DFT results

We ran PBE0-D3(BJ) on the gas-phase reaction TiCl3(OiPr) → TiCl3(OH) + propene (remark: not checked against measurements) and found that its reaction enthalpy at 298 K is 98.8 kJ/mol and its reaction entropy at a temperature of 298 K and a pressure of 1 bar is 187 J/(mol K).

We ran HSE06 + transition-state theory with a kT/h prefactor on a dangling bond on a Ga atom back-bonded to two As and one O, near the interface between Al2O3 and GaAs(001) terminated by Ga (0.5 Å into the GaAs from interface 2, the lower cation-terminated (001) face of GaAs against Al2O3, total charge 0, reaction: Ga• + HF → Ga-F + H) (remark: one path at one site in one model; the released atom ends up bonded, not free; not checked against measurements) and found that its log10 of the ZPE-corrected reverse rate constant in s⁻¹ at 125 °C is -4.0 and its log10 of the ZPE-corrected reverse rate constant in s⁻¹ at 400 °C is 3.2.

We ran hybrid DFT (HSE06) on B on Ga's site next to a vacancy of Ga in wurtzite GaN [P63mc] (charge -2, spin 1/2, about C1 symmetry, nucleus: Ga with 4 N at 1.92 to 2.00 Å, 3.26 Å from the atom with the most spin) (remark: the isotropic part lacks core polarization) and found that its smallest-magnitude principal value of the ⁶⁹Ga hyperfine tensor is -4.72 MHz, its intermediate-magnitude principal value of the ⁶⁹Ga hyperfine tensor is -5.96 MHz and its largest-magnitude principal value of the ⁶⁹Ga hyperfine tensor is -6.87 MHz.

We ran scalar-relativistic r2SCAN on the Ni–Sb pair (neutral atoms, isolated) (lowest electronic state found, the interaction energy over the bare nuclei's repulsion) (remark: not checked against measurements) and found that its φ(r = 0.3 Å) is 0.129, its φ(r = 0.35 Å) is 0.101, its φ(r = 0.4 Å) is 0.0810, its φ(r = 0.45 Å) is 0.0655, its φ(r = 0.5 Å) is 0.0520 and its φ(r = 0.6 Å) is 0.0332.

When calcium-doped wurtzite ZnO (25% of cation sites) ((0001) film at 0% biaxial strain, one quasi-random Zn36Ca12O48 cell) is calculated with r2SCAN+rVV10 (remark: not checked against measurements), the piezoelectric coupling coefficient kt^2 is 21.1 %.

We ran PBE0-D3(BJ)//ωB97X-D3(BJ) on gas-phase negative ion formation via e⁻ + Ga(O)H → GaH + O⁻ (remark: not checked against measurements) and found that its reaction threshold energy from thermochemistry at 0 K is 2.83 eV.

When polar orthorhombic (Pca21) HfO2 with Ca on 6.25% of the cation sites and Mo on 6.25% of the cation sites (stress-free, one quasi-random Hf28Ca2Mo2O64 cell, lowest unconstrained path found for polarization reversal in 32 formula units) is calculated with DFT (LDA) (remark: not checked against measurements; the saddle is unconfirmed), the energy barrier for polarization reversal is 32.6 meV per formula unit.

When a substrate-free HfO2 film with a thickness of 2 cation layers, cut parallel to the (001) plane of the polar Pca21 crystal (polar axis c, with 2 × (O replaced by 2 F) on each face per 26 Å² cell, faces named by its polarization as cut) is calculated with r2SCAN+rVV10 (remark: not checked against measurements; the film left that phase as it relaxed, and what it became depends on the search), the interlayer relaxation between cation layers 1 and 2 relative to the bulk (numbered from the positive polar surface) is 11.3 %.